compound  space group  functional  computed bandgap energy [eV]
CuAgSnS2Se  P21, #4  PBE0  1.4